According to HSE06, Na$_{3}$LiCa$_{4}$Tl$_{4}$Sn$_{4}$ (space group P$\bar{4}$3m, No. 215) has a computed bandgap of 0.31 eV.
At the HSE06+D3(BJ) level, a neutral Ga vacancy (site 2 of 7) in InGa7TeSe7 (space group P3m1) (48-atom cell, from the pure elements) (remark: doubtful: it includes the strain energy of another functional's geometry) shows an E$_{form}$ of 3.08 eV.
According to MS-PBEl, Si$_{C}$ (next to 5 Hf and 1 Mo) in Hf$_{3}$MoC$_{4}$ (space group P$\bar{1}$, No. 2) (substituted fraction x = 1/16) has a density of states within about 0.4 eV of the Fermi energy of 0.332 states/eV per atom.
At the PET-OMat-S (machine-learned potential) level, Y$_{2}$PTe (space group P6$_{3}$/mmc, No. 194) shows an elastic modulus C$_{44}$ of 58.72 GPa, a ν$_{VRH}$ of 0.237, an aggregate compressional wave velocity V$_{P}$ of 4.939 km/s, a speed of sound (shear waves, polycrystal) of 2.901 km/s and a Θ$_{D}$ (elastic) of 323.5 K.
At the r²SCAN+rVV10 level, Mo$_{Sn}$ in kesterite CZTSe (space group I$\bar{4}$, No. 82) (substituted fraction x = 1/4) shows a net magnetic moment of the simulation cell (spin only) of 2 μB and a maximum spin magnetic moment on a single atom of 1.488 μB.
At the MACE-MPA-0 (machine-learned potential) level, As$_{Ru}$ in Ca$_{2}$Ru$_{2}$O$_{7}$ (space group I4$_{1}$/amd, No. 141) (substituted fraction x = 1/8) shows a substitutional energy of -1.07 eV.
At the r²SCAN level, La$_{2}$CrAl$_{3}$ (space group P6$_{3}$/mmc, No. 194) shows a ΔE$_{f}$ of -0.39 eV/atom.
At the r²SCAN level, CeFe4B4 (space group P42/n) shows a lattice parameter along the a axis of 6.964 Å and a unit-cell edge length c of 3.779 Å.
According to PET-MAD-S 1.6 (machine-learned potential), Se substituting for Br in Ac2PH2Br (space group P-3m1) (1 in 4) has a substitutional energy of 0.00 eV.
According to MACE-MPA-0 (machine-learned potential), a CrFeCo$_{2}$(1 0 0) slab (space group I$\bar{4}$m2, No. 119) (6.9 Å thick layer) has a surface energy of 2.60 J/m2.
According to HSE06, Si$_{Al}$ (site 1 of 5) in ScAl$_{5}$N$_{6}$ (space group P3m1, No. 156) (substituted fraction x = 1/20) has a computed largest energy gap near the Fermi level of 2.797 eV, a computed energy of the lowest unoccupied state relative to the highest occupied state of 0.901 eV, a net magnetic moment of the simulation cell (spin only) of 1 μB and a maximum spin magnetic moment on a single atom of 0.087 μB.
According to r²SCAN, Mn5Ni (space group P-62m) has a density of states within about 0.4 eV of the Fermi energy of 1.206 states/eV per atom.
According to PBEsol, Va$_{As}^{0}$ in CaPtAs (space group P$\bar{6}$m2, No. 187) (24-site supercell, all Δμ = 0 relative to the elemental phases) has an E$_{form}$ of 2.95 eV.
According to PET-OMAD-S (machine-learned potential), In2Ga3N3As2 (space group Cm) (remark: without LO-TO splitting) has a top zone-centre optical mode of 578 cm-1.
At the PBEsol level, S$_{Se}$ in scandium monoselenide (ScSe) (space group P$\bar{6}$m2, No. 187) (substituted fraction x = 1/18) shows a substitutional energy of -0.45 eV.
According to r²SCAN, an AuZn$_{5}$(0 1 0) slab (space group P2$_{1}$/m, No. 11) (8.0 Å thick layer) has a surface energy of 1.03 J/m2.
At the PBEsol level, Pt$_{Al}$ in zinc aluminate spinel (substituted fraction x = 1/8) shows a net magnetic moment of the simulation cell (spin only) of 1 μB and a maximum spin magnetic moment on a single atom of 0.507 μB.
According to PET-OMat-S+D3(BJ) (machine-learned potential), In$_{3}$Ga$_{21}$Te$_{10}$Br$_{2}$S$_{12}$ (space group P3, No. 143) (closely spaced impurity pair) has an E$_{int}$ of the pair (< 0 for attraction) of 0.799 eV.
According to rMS-RPBEl, Hg$_{Au}$ in PdAuAgCu (space group P4mm, No. 99) (substituted fraction x = 1/8) (remark: doubtful: it includes the strain energy of another functional's geometry) has a substitutional energy of 0.23 eV.
At the HSE06 level, a TiCoNiZn(1 1 0) slab (space group F$\bar{4}$3m, No. 216) (6.1 Å thick layer) (remark: doubtful: it includes the strain energy of another functional's geometry) shows a surface energy of 2.08 J/m2.
At the PET-OMat-S (machine-learned potential) level, Si$_{Ge}^{0}$ (site 2 of 8) in SnGe$_{4}$Si (space group Pm, No. 6) (24-site supercell, all Δμ = 0 relative to the elemental phases) shows an E$_{form}$ of 0.08 eV.
At the GAM level, Zr$_{Al}$ in Ta$_{4}$AlC$_{3}$ (space group P6$_{3}$/mmc, No. 194) (12.5% Zr-doped) shows a density of states within about 0.4 eV of the Fermi energy of 0.333 states/eV per atom.
According to HISS, Pd2Au5Zn (space group Pbam) has a density of states within about 0.4 eV of the Fermi energy of 0.203 states/eV per atom.
At the PBEsol level, a Ca$_{4}$La(11$\bar{2}$0) slab (space group R$\bar{3}$m, No. 166) (3.8 Å thick layer) shows a surface energy of 0.69 J/m2.
At the PET-OMat-S (machine-learned potential) level, a Ti$_{6}$C$_{5}$(1 1 0) slab (space group C2/m, No. 12) (13.1 Å thick layer) shows a surface energy of 2.51 J/m2.
According to HISS, a film with its surfaces parallel to the (010) planes of Bi$_{5}$Sb$_{7}$ (film thickness ca. 13 Å, Miller–Bravais indices {11-20} in the underlying hexagonal lattice) has a computed minimum direct band gap of 0.624 eV.
According to r²SCAN, a film with its surfaces parallel to the (101) planes of CaGe$_{3}$ (thickness ≈ 13 Å, Si substituted for the outermost Ge) has a work function Φ of 4.27 eV.
At the HSE06 level, Cu$_{3}$BiS$_{4}$ (space group P$\bar{4}$3m, No. 215) shows a computed bandgap of 0.00 eV.
At the PBEsol level, Ti2Cr2C3 (space group R-3m) (remark: without LO-TO splitting) shows a top zone-centre optical mode of 711 cm-1.
At the r²SCAN level, the (0 1 0) facet of cesium tribromide (CsBr$_{3}$) (space group Pnma, No. 62) (13.1 Å thick layer) shows an average nearest-neighbor distance of 2.818 Å, a slab thickness d between the centres of the outermost atoms of 10.12 Å and a minimum interatomic distance of 2.504 Å.
According to SOGGA, the (100) surface of BiSO (space group I4/mmm) (3.9 Å film) has a computed bandgap of 1.70 eV.
According to r²SCAN, Zr$_{Ta}$ in Ta$_{2}$IrGa$_{3}$ (space group P6$_{3}$/mmc, No. 194) (substituted fraction x = 1/12) has a density of states within about 0.4 eV of the Fermi energy of 0.490 states/eV per atom.